Simulation summary

molybdenum antimonide (MoSb$_2$) (Pnnm, orthorhombic) was studied in PBE, where its density of states within about 0.2 eV of the Fermi energy equals 0.795 states/eV per atom. TiAl3-type Pd$_3$Ta was studied in PBEsol, where its density of states within about 0.2 eV of the Fermi energy equals 0.357 states/eV per atom, its average Fermi velocity equals 5.324 10⁵ m/s, its unscreened plasma energy averaged over polarisation directions equals 4.487 eV, its Drude ħω_p (ab-plane component) equals 4.674 eV, its Drude plasma energy ħω_p along the c axis equals 4.086 eV and its ρ$_{0λ}$ averaged over transport directions equals 14.76 10⁻¹⁶ Ω m². 1H-AlCaSi was studied in PBE, where its density of states within about 0.2 eV of the Fermi energy equals 0.352 states/eV per atom and its average Fermi velocity equals 6.452 10⁵ m/s. intermetallic Co$_3$Pt$_3$Cu$_2$ (R3m, rhombohedral) was studied in PBE, where its density of states within about 0.2 eV of the Fermi energy equals 0.768 states/eV per atom, its spin polarization P close to the Fermi level equals -49.65 % and its largest on-site spin moment equals 2.004 Bohr magnetons. intermetallic Ti$_2$CuAl (P4/mmm, tetragonal) ((001) biaxial strain, ε = -0.5%) was studied in r2SCAN, where its density of states within about 0.2 eV of the Fermi energy equals 0.935 states/eV per atom. Within r2SCAN+rVV10, FeNi2O3 (P-3m1) (+1.6% biaxial strain in the (10-10) plane) (remark: not the ground state) is found to have a density of states within about 0.2 eV of the Fermi energy of 0.436 states/eV per atom, a spin polarization P close to the Fermi level of -100 % and a largest on-site spin moment of 3.737 Bohr magnetons. SbAs$_7$ (Pm, monoclinic) ((100) biaxial strain, ε = +1.5%) was studied in PBE+D3(BJ) (remark: doubtful), where its density of states within about 0.2 eV of the Fermi energy equals 0.102 states/eV per atom. Cr2VAs2I2 (C2/m) (+2% biaxial strain in the (001) plane, other dimensions held) was studied in PBEsol (remark: doubtful), where its density of states within about 0.2 eV of the Fermi energy equals 0.342 states/eV per atom and its spin polarization P close to the Fermi level equals 85.71 %. intermetallic Ti$_2$PdAg (Pmm2, orthorhombic) was studied in LDA, where its density of states within about 0.2 eV of the Fermi energy equals 1.185 states/eV per atom, its average Fermi velocity equals 2.519 10⁵ m/s and its largest on-site spin moment equals 0.000 Bohr magnetons. Within PBEsol, lithium gold antimonide (LiAuSb) (P4/nmm, tetragonal) ((100)-plane biaxial strain: -3%, cell clamped out of plane) is found to have a density of states within about 0.2 eV of the Fermi energy of 0.454 states/eV per atom, an energy relative to the unstrained structure of 13.64 meV atom⁻¹ and an average in-plane stress (σ$_{xx}$ + σ$_{yy}$)/2 (tensile > 0) of -3.426 GPa. scandium ruthenium carbide (Sc$_3$RuC$_4$) (Immm, orthorhombic) was studied in PBEsol, where its density of states within about 0.2 eV of the Fermi energy equals 0.354 states/eV per atom. ordered TiSi$_{0.75}$Ge$_{0.25}$ (P2/m, monoclinic) was studied in optB88-vdW, where its density of states within about 0.2 eV of the Fermi energy equals 0.511 states/eV per atom. A15 triniobium aluminide (under uniaxial strain of +1% in the [110] direction, other dimensions fixed) was studied in PBE (remark: doubtful: the cells may differ in a second way, such as a distortion that only some of them made, so their differences needn't come from the stated change), where its density of states within about 0.2 eV of the Fermi energy equals 1.483 states/eV per atom, its energy relative to the unstrained structure equals -0.985 meV atom⁻¹ and its uniaxial stress (tension positive) equals 1.177 GPa. CoRhAl2 (P4/mmm) was studied in LDA, where its density of states within about 0.2 eV of the Fermi energy equals 0.441 states/eV per atom, its average Fermi velocity equals 3.105 10⁵ m/s and its largest on-site spin moment equals 0.039 Bohr magnetons. chromium manganese iron boride (Cr$_4$MnFeB$_4$) (P4/m, tetragonal) (fixed Mo$_4$MnFeB$_4$ cell) was studied in PBE, where its density of states within about 0.2 eV of the Fermi energy equals 0.841 states/eV per atom, its spin polarization P close to the Fermi level equals 16.89 % and its largest on-site spin moment equals 2.173 Bohr magnetons. Within LDA, InGaPSb (P3m1) is found to have a density of states within about 0.2 eV of the Fermi energy of 0.167 states/eV per atom and an average Fermi velocity of 3.308 10⁵ m/s. Within BLYP, intermetallic SrHf$_7$ (Pmm2, orthorhombic) ((001) biaxial strain, ε = +2.25%) is found to have a density of states within about 0.2 eV of the Fermi energy of 0.970 states/eV per atom, an energy relative to the unstrained structure of 11.11 meV atom⁻¹ and an average in-plane stress (σ$_{xx}$ + σ$_{yy}$)/2 (tensile > 0) of 3.142 GPa. Within r2SCAN+rVV10, intermetallic CoNi$_2$Al (R$\bar{3}$m, rhombohedral) is found to have a density of states within about 0.2 eV of the Fermi energy of 0.809 states/eV per atom, an average Fermi velocity of 3.329 10⁵ m/s, a spin polarization P close to the Fermi level of -57.89 % and a largest on-site spin moment of 2.019 Bohr magnetons. rock-salt vanadium carbide was studied in LDA, where its density of states within about 0.2 eV of the Fermi energy equals 0.550 states/eV per atom and its average Fermi velocity equals 4.750 10⁵ m/s. AgAu7 (Fm-3m) was studied in r2SCAN, where its density of states within about 0.2 eV of the Fermi energy equals 0.293 states/eV per atom. Within PBE, AuCu3Sn4 (P2/m) (+1.6% biaxial strain in the (001) plane) is found to have a density of states within about 0.2 eV of the Fermi energy of 0.357 states/eV per atom and an average in-plane stress (σ$_{xx}$ + σ$_{yy}$)/2 (tensile > 0) of 1.481 GPa. Within SCAN, NbWSe4 (Cm) is found to have a density of states within about 0.2 eV of the Fermi energy of 0.460 states/eV per atom. Within PBEsol, intermetallic Ni$_3$Sn$_2$Bi$_2$ (Cm, monoclinic) (+3% [100] uniaxial strain) is found to have a density of states within about 0.2 eV of the Fermi energy of 0.462 states/eV per atom, an energy relative to the unstrained structure of 5.988 meV atom⁻¹ and a uniaxial stress (tension positive) of 3.330 GPa. zirconium monosilicide (ZrSi) (P6$_3$/mmc, hexagonal) was studied in PBEsol (remark: doubtful), where its density of states within about 0.2 eV of the Fermi energy equals 0.199 states/eV per atom.